Calculated properties

AMSET without the carriers' screening of phonons (r²SCAN's bands fitted to HSE06's, with spin-orbit coupling) predicts that CdSb2 (P21/c) has a Seebeck coefficient with 10¹⁹ holes per cm³ at 600 K by AMSET of 309 μV/K and a rate at which polar phonons scatter holes in the pure crystal at 600 K of 40.4 per ps.

AMSET without the carriers' screening of phonons (r²SCAN's bands fitted to HSE06's, with spin-orbit coupling) gives CdZnSb2 (Pca21) (temperature: 600, bands: hse06, carriers: holes, doping: 19) a Seebeck coefficient with 10¹⁹ holes per cm³ at 600 K by AMSET of 253 μV/K, a peak power factor with holes at 600 K by AMSET of 14.6 μW/(cm K²), a peak power factor with holes at 600 K by AMSET along the best axis of 21.6 μW/(cm K²), a ratio of the best axis's peak power factor with holes at 600 K by AMSET to the worst axis's at that doping of 2.4 and a peak figure of merit with holes at 600 K for an assumed lattice of 0.57.